| Formula | Case | Functional | Remark | Result |
|---|---|---|---|---|
| gas-phase reaction AsH2(tBu) + HF → AsH(tBu)F + H2 | - | r2SCAN-D4//PBE0-D3(BJ) | not checked against measurements; the barrier from the reactants' complex may be much higher | activation enthalpy at 298 K (one step, from separated reactants) 182.4 kJ/mol |
| gas-phase reaction PtHMe(cod) → Pt(cod) + CH4 | cod: 1,5-cyclooctadiene | CCSD(T)//PBE0-D3(BJ) | not checked against measurements; the saddle lies below the separated products | activation enthalpy at 298 K (one step) 112.8 kJ/mol |